Simulation summary

When BaRuO4 (I41/a) is calculated with DFT (r2SCAN), the magnetic moment is 0.0 Bohr magnetons per atom.

When orthorhombic ScTe5 (Cmcm) is calculated with rev-vdW-DF2, the magnetic moment is 0.0 Bohr magnetons per atom.